DFT results

Compound & Symmetry & System & Theory & Remark & Binding energy (positive for attraction) [eV] \\
\hline
Cu & No. 225 & substitutional-interstitial Zn-O pair (Zn on the Cu site), 108-site supercell, 1.98 Å apart, sharing no host neighbours, O beside 5 Cu & RPBE on rescaled r²SCAN geometries & not checked against measurements & 0.091 \\